1. NpRbCl$_6$ (P$\bar{3}$1c, #163): r²SCAN+U magnitude of the Np spin magnetic moment with spin-orbit coupling 2.06 μ_B
2. TiF$_3$ (C2/c, #15): r²SCAN+U conduction-band effective mass along c 1.6 m₀, electron effective mass along the b axis 1.9 m₀, m$_e$* (⊥ bc) 27 m₀